Computed values

## gas-phase dissociative electron attachment e⁻ + GaMe(NMe2) → GaMe + NMe2⁻
r2SCAN-D4//ωB97X-D3(BJ) results
remark: not checked against measurements
thermodynamic threshold (T = 0 K): 1.18 eV

## the gas-phase dissociative ionization e⁻ + TiF(OH) → TiF⁺ + OH + 2 e⁻
PBE0-D3(BJ)//ωB97X-D3(BJ) results
remark: not checked against measurements
thermodynamic threshold (T = 0 K): 12.08 eV

## gas-phase electron-impact dissociative ionization e + InCl(OH) → In(OH)⁺ + Cl + 2e
r2SCAN-D4//ωB97X-D3(BJ) results
remark: not checked against measurements
thermodynamic threshold (T = 0 K): 11.16 eV

## gas-phase dissociative electron attachment e⁻ + SiH2(iPr) → SiH2⁻ + iPr
CCSD(T)//ωB97X-D3(BJ) results
remark: not checked against measurements
thermodynamic threshold (T = 0 K): 1.37 eV